DFT results

[GGA-PBEsol] Fe3Co2Pt (space group P2/m, no. 10), +1.5% biaxial strain in the (001) plane: density of states within about 0.2 eV of the Fermi energy = 0.756 states/eV per atom, electron spin polarization in an energy window around EF = -53.25 %, maximum local spin moment = 2.742 μ_B
[GGA-PBE] PdNiZn2 (space group Pmmm, no. 47), +3.6% shear strain between [100] and [001]: density of states within about 0.2 eV of the Fermi energy = 0.281 states/eV per atom, mean Fermi speed = 7.846 10⁵ m/s, strain-induced change in total energy = 2.664 meV per atom, tangential stress = 1.924 GPa
[GGA-PBEsol] PtCrO2 (space group R-3m, no. 166), on the lattice of PtCoO2: density of states within about 0.2 eV of the Fermi energy = 0.236 states/eV per atom, electron spin polarization in an energy window around EF = 15.87 %, maximum local spin moment = 2.708 μ_B
[LAK] PbGe2Si7 (space group R3m, no. 160): density of states within about 0.2 eV of the Fermi energy = 0.065 states/eV per atom